Formula  Space group  Functional  Magnetization M [Bohr magnetons per atom]
RbB4CN3  Pccn  r²SCAN  0.00